Computed values

1. Ca4MgSe5 in R-3m, (10-17) surface, ending in half a plane of Se over Ca, Se, Ca, Se and Mg, from the bulk band edges: r²SCAN+rVV10 ionization energy 5.18 eV
2. SrNb2O6 in C2/m, (10-1) surface, ending in O over O and Nb, from the bulk band edges: HSE06 ionization energy 8.16 eV
3. LuO3Y(110) surface in C2, No. 5, outermost layer O, subsurface YO and Y2O, from the bulk band edges: HSE06 ionization energy 5.81 eV
4. In2S7Sn3(101) surface in P21/m, No. 11, outermost layer Sn, subsurface S, from the bulk band edges: r2SCAN ionization energy 5.73 eV
5. Ag2O2Pd(001) surface in Immm, No. 71, outermost layer AgO, subsurface Pd, from the bulk band edges: HSE06 ionization energy 5.45 eV
6. Al4BaS7(110) surface in Pmn21, No. 31, outermost layer Al, subsurface S, from the bulk band edges: r2SCAN ionization energy 6.88 eV
7. Sr2Te4Zr(010) surface in Pbam, No. 55, outermost layer Te, subsurface Zr, from the bulk band edges: HSE06 ionization energy 5.52 eV
8. B6O18RhSr6Y(3-2-12) surface in R-3, No. 148, outermost layer O, subsurface O, O and O, from the bulk band edges: HSE06 ionization energy 6.41 eV
9. AlCuSSe(011) surface in I212121, No. 24, outermost layer Se, subsurface Al, from the bulk band edges: r2SCAN ionization energy 5.43 eV
10. double perovskite Ca2InNbO6(001) surface, outermost layer Ca2O2, subsurface 2 O, from the bulk band edges: r2SCAN ionization energy 5.15 eV
11. Ba2C6MgN6O6(01-12) surface in R-3, No. 148, outermost layer O (out of CO), subsurface Ba, C (out of CO) and N, from the bulk band edges: r2SCAN ionization energy 6.44 eV
12. TbFe3(BO3)4 in R32, (10-11) surface, ending in 2 O over Fe, from the bulk band edges: HSE06 (remark: 4f levels left out) ionization energy 8.35 eV
13. double perovskite Ca2INaO6(010) surface, outermost layer O, subsurface O, from the bulk band edges: HSE06 ionization energy 7.90 eV
14. O7Sc2V2(010) surface in P-1, No. 2, outermost layer O, subsurface O, Sc, V, O and O, from the bulk band edges: HSE06 ionization energy 5.51 eV
15. AgCoF3 in R-3c, (10-14) surface, ending in F over AgCoF, from the bulk band edges: HSE06 ionization energy 7.10 eV
16. Sr2FeRuO6 in C2/m, (20-1) surface, ending in half a plane of Fe over O, from the bulk band edges: r²SCAN+U ionization energy 4.12 eV
17. half-Heusler NiSbSc(100) surface in F-43m, No. 216, outermost layer Ni, subsurface ScSb, from the bulk band edges: HSE06 ionization energy 3.68 eV
18. SrTe3O8 in P42/m, (211) surface, ending in half a plane of O over Te (out of TeO), O (out of TeO), half a plane of O and SrO, from the bulk band edges: HSE06 ionization energy 6.53 eV
19. As2Ba2Ge(11-1) surface in P21/c, No. 14, outermost layer As, subsurface Ba, from the bulk band edges: HSE06 ionization energy 3.20 eV
20. LaO11Sr2Ta3(001) surface in Immm, No. 71, outermost layer Sr, subsurface 2 O, from the bulk band edges: r2SCAN ionization energy 6.73 eV
21. F3ISn2(100) surface in Cmcm, No. 63, outermost layer F3ISn2, subsurface F3ISn2, from the bulk band edges: r2SCAN ionization energy 5.48 eV
22. Al2AuCuTe4(102) surface in I-4, No. 82, outermost layer CuAuAl2Te3, subsurface Te, from the bulk band edges: HSE06 ionization energy 5.55 eV
23. F5SrV(001) surface in P21/c, No. 14, outermost layer F, subsurface F and F, from the bulk band edges: HSE06 ionization energy 7.02 eV
24. Br9Cs3Nb2(10-10) surface in P63/mmc, No. 194, outermost layer Br, subsurface half a layer of Cs and 4 Br, from the bulk band edges: r²SCAN+rVV10 ionization energy 4.38 eV